1. FeSeO4 (Pmn21), (100) surface, 11.9 Å film: PBEsol+DMFT (remark: not the ground state) largest long-lived d-shell local moment in the paramagnetic state 3.878 μ_B, largest unscreened (instantaneous) d-shell local moment 3.896 μ_B
2. TiVS$_{2}$ (P$\bar{3}$1m): PBEsol+DMFT largest long-lived d-shell local moment in the paramagnetic state 0.686 μ_B, largest unscreened (instantaneous) d-shell local moment 2.031 μ_B, quasiparticle mass renormalisation 1.506
3. 6H-BaFeO3 (P63/mmc), Ag substituting for Fe (site 1 of 2), 1 in 6: PBEsol+DMFT largest long-lived d-shell local moment in the paramagnetic state 4.501 μ_B, largest unscreened (instantaneous) d-shell local moment 4.554 μ_B
4. Cr3Si-type Nb$_{3}$Pt, Ru substituting for Pt (RuPt), 25% Ru: PBEsol+DMFT largest long-lived d-shell local moment in the paramagnetic state 0.090 μ_B, largest unscreened (instantaneous) d-shell local moment 1.732 μ_B
5. B2 FeAl, Ti substituting for Al (TiAl), 1 in 16: PBEsol+DMFT largest long-lived d-shell local moment in the paramagnetic state 0.642 μ_B, largest unscreened (instantaneous) d-shell local moment 1.749 μ_B
6. MnFe$_{3}$Co (Cm), (010) surface, 5.9 Å film: PBEsol+DMFT largest long-lived d-shell local moment in the paramagnetic state 3.102 μ_B, largest unscreened (instantaneous) d-shell local moment 3.379 μ_B
7. AlB2-type CrB$_{2}$: PBEsol+DMFT largest long-lived d-shell local moment in the paramagnetic state 1.055 μ_B, largest unscreened (instantaneous) d-shell local moment 2.146 μ_B
8. FeIr3 (Pm-3m), Mo substituting for Fe, 1 in 8: PBEsol+DMFT largest long-lived d-shell local moment in the paramagnetic state 1.656 μ_B, largest unscreened (instantaneous) d-shell local moment 2.355 μ_B
9. HfZrVTe$_{6}$ (R3): PBEsol+DMFT largest long-lived d-shell local moment in the paramagnetic state 1.863 μ_B, largest unscreened (instantaneous) d-shell local moment 2.453 μ_B, quasiparticle mass renormalisation 2.721
10. CsMnAs (P4/nmm), neutral Cs vacancy, 24-atom cell: PBEsol+DMFT largest long-lived d-shell local moment in the paramagnetic state 3.374 μ_B, largest unscreened (instantaneous) d-shell local moment 3.575 μ_B
11. Fe$_{6}$AlGe (P$\bar{6}$m2): PBEsol+DMFT largest long-lived d-shell local moment in the paramagnetic state 1.580 μ_B, largest unscreened (instantaneous) d-shell local moment 2.242 μ_B
12. CrTiTaC3 (Cm), Mn substituting for Cr (site 2 of 2), 1 in 4: PBEsol+DMFT (remark: doubtful: the cells may differ in a second way, such as a distortion that only some of them made, so their differences needn't come from the stated change) largest long-lived d-shell local moment in the paramagnetic state 1.991 μ_B